- Ga2Hf6Ni (P-62m, #189): r2SCAN permittivity at 633 nm (ε1) 5.6, permittivity at 633 nm (ε2) 21
- AgIn3LaPd2Y2 (Amm2, #38): r2SCAN permittivity at 633 nm (ε1) 0.20, permittivity at 633 nm (ε2) 20
- Al4CaSr (F-43m, #216): r2SCAN permittivity at 633 nm (ε1) -6.6, permittivity at 633 nm (ε2) 15
- Ga4PdPt3Y2 (P-4m2, #115): r2SCAN permittivity at 633 nm (ε1) -8.2, permittivity at 633 nm (ε2) 12
- La4GeTeS2 (P2/m): r2SCAN+rVV10 permittivity at 633 nm (ε1) 2.5, permittivity at 633 nm (ε2) 6.2
- Ag3Pd4Zn (I4/mmm, #139): r2SCAN permittivity at 633 nm (ε1) -7.2, permittivity at 633 nm (ε2) 19
- B2Bi2Rh6Sn3 (P-62m, #189): r2SCAN permittivity at 633 nm (ε1) -0.46, permittivity at 633 nm (ε2) 17
- Ag5O4Sb (C2/m, #12): r2SCAN permittivity at 633 nm (ε1) 4.2, permittivity at 633 nm (ε2) 4.6
- Ti5Mn4Ga (P4/mmm): r2SCAN permittivity at 633 nm (ε1) 8.4, permittivity at 633 nm (ε2) 26
- AgGe4Pd2 (R-3m, #166): r2SCAN permittivity at 633 nm (ε1) -10, permittivity at 633 nm (ε2) 18
- AuCa2Zn5 (Cmcm, #63): r2SCAN permittivity at 633 nm (ε1) -16, permittivity at 633 nm (ε2) 15
- Ag2Te2Se3 (P-1): r2SCAN+rVV10 permittivity at 633 nm (ε1) -8.8, permittivity at 633 nm (ε2) 26